Computed values

At the harmonic transition-state theory on r²SCAN+rVV10//rev-vdW-DF2 level, the loss of one H atom from adsorbed BH2 to the Ni(111) surface, leaving BH* and H* (remark: the same calculation in rev-vdW-DF2 missed its lab check on barriers) shows a decadic logarithm of the forward rate coefficient in s⁻¹ at 200 °C of 11.8, a decadic logarithm of the forward rate coefficient in s⁻¹ at 300 °C of 12.1, a decadic logarithm of the forward rate coefficient in s⁻¹ at 400 °C of 12.3 and a log10 of the site-normalized backward rate constant in s⁻¹ at unit coverages, 300 °C of 10.9.
According to transition-state theory on HSE06-D3(BJ)//r²SCAN+rVV10, HfCl4 adsorbed on a full inhibitor layer of (dimethylamino)trimethylsilane (bound by SiMe3(NMe2) + H* → SiC3H9* + C2H7N; 2.8 per nm²) on a-SiO2 slab with 4.1 surface OH per nm² (at a gas pressure of 10 Pa, in a 1.45 nm² simulation cell) (remark: not checked against measurements; one patch of a glass that a learned potential made; the slab has a lower form; with estimated vibrations) has a log10 θ_eq of the intact molecule at 250 °C, neglecting reactions of -7.0.
According to r²SCAN+rVV10, Mo on Te's site beside a vacancy of Te across the layer in free-standing monolayer 2H-MoTe2 has an equilibrium charge state at midgap of 0.00 e.
According to r2SCAN, a Ga atom (bonded to 5 O; 3.99 Å from the defect) at an O vacancy holding two H (charge 0; as two H on metals; the missing O was bonded to 1 In and 2 Ga; nearest metals Ga at 2.0 Å, Ga at 2.0 Å, In at 2.4 Å, Zn at 2.9 Å and Zn at 3.0 Å) in amorphous InGaZnO4 (a-InGaZnO4) (remark: such values missed their lab check; a learned potential made the glass; the sign means little, as η is near 1) has a ⁷¹Ga C_Q of 16.7 MHz and a quadrupole asymmetry parameter η of 0.97.
According to r²SCAN+rVV10//rev-vdW-DF2, the reaction Ru(dmpd)2* + O* → Ru(dmpd)* + CH3C(CH2)CHC(CH3)CH2O* on Ru(0001) (dmpd: 2,4-dimethylpentadienyl) (remark: this method puts whole depositions too far uphill) has a reaction energy with each species adsorbed separately of -2.49 eV.
According to optB88-vdW//rev-vdW-DF2, H2* → 2 H* on (CH3)3CN-precovered Mo(110) (1.7 (CH3)3CN/nm²) (surface cell area 1.75 nm²) (remark: not checked against measurements) has a reaction energy with each species adsorbed separately of -1.11 eV.
At the r²SCAN on HSE06 geometries level, Al at the Zr position (Al_Zr) in monoclinic ZrO2 (P21/c) (charge +1, spin 1, about C1 symmetry, nucleus: O with 3 Zr at 2.05 to 2.17 Å, 4.71 Å from the atom with the most spin) (remark: a lower, rearranged state exists) shows an eQV_zz/h at the ¹⁷O nucleus of -0.88 MHz and a Voronoi spin population of the atom of 0.081 electrons.
According to PBE0-D3(BJ)/SMD//B3LYP-D4 with 12 explicit outer waters, the reaction C6H6N3⁺(aq) ⇌ C6H5N3(aq) + H⁺(aq) (ligand, in any protonation state: benzotriazole) (remark: the method's mean absolute error on like measurements is 1.6 log units) has an acid ionization constant (pK_a) at 25 °C of -0.1.
According to r²SCAN+rVV10, BCl3 adsorbed on a free monolayer of WS2 (coverage 0.72 per nm², intact) (remark: not checked against measurements) has an electronic adsorption energy ΔE_ads, exothermic negative of -0.36 eV.
At the a mean-field microkinetic model on optB88-vdW//rev-vdW-DF2 (worse than guessing on published processes) level, thermal ALD of CuAl2 on Al-terminated θ-CuAl2(001) from Cu(acac)2, then Al(CH3)3 (doses: 10 Pa for 2 s then 100 Pa for 10 s, with 5 s purges, acac: acetylacetonate) (remark: this model missed its lab check; the precursor already loosens a ligand as it lands; the model has no sink for the precursor's carbon, so any that stays limits growth; saturation is unsure, as dense layers rebuild the surface; no growth of CuAl2, with solid Al2O3 favoured; that may be false, as this functional puts deposition too far uphill; not yet steady) shows a net GPC (Al, 100 °C) of 0.00 atoms/nm², a net GPC (Cu, 100 °C) of 0.00 atoms/nm², a net GPC (Al, 300 °C) of 0.0057 atoms/nm² and a net GPC (Cu, 300 °C) of 0.00 atoms/nm².
At the ωB97M-V//r²SCAN+rVV10 level, the reaction O-H* + Ru(EtCp)2 → O-Ru(EtCp)* + EtCpH (Ru(EtCp)2 = bis(ethylcyclopentadienyl)ruthenium) at a full inhibitor layer of butanethiol (bound by BuSH + OH* → C4H9S* + H2O; 3.3 per nm²), less one molecule per cell, on amorphous HfO2 with 6.7 OH per nm² (1.19 nm² cell) (remark: not checked against measurements; a lower path may exist; one patch of a glass that a learned potential made) shows an apparent barrier (transition state vs. separated reactants) of 1.38 eV, an E_TS − E_IS, with the adsorbed state as initial state (IS) of 2.57 eV and a shift of the transition-state energy by the inhibitor, inhibited less uninhibited surface, each at its best site of 0.47 eV.
According to HSE06 on r²SCAN geometries, an O atom (bonded to 2 In and 1 Zn; 3.19 Å from the defect) at an O vacancy holding one H (charge +1; as H on metal; the missing O was bonded to 1 Ga and 3 Zn; nearest metals Ga at 1.7 Å, Zn at 2.1 Å, Zn at 2.4 Å, Zn at 2.8 Å and Zn at 3.3 Å) in amorphous 1:3:6 indium-gallium-zinc oxide (remark: such values missed their lab check; a learned potential made the glass) has a ¹⁷O C_Q of 6.20 MHz.